Computed values

compound  case  functional  saddle-point distance R(H···Ge) of the bond formed in the reaction [Å]  TS bond length of the scissile As-H bond [Å]  lower bound on the magnitude of the unstable-mode frequency at the transition state [1/cm]
Ge-capped Si(001)-(2×1) surface, otherwise clean  reaction AsH* → As* + H* (decomposition of an adsorbed fragment; the group's H moves to a surface Ge atom that is bonded to its site) bridging neighbouring atoms of two dimers in one row (Ge and Ge), 2.36 nm² surface cell  r2SCAN+rVV10  1.72  2.05  791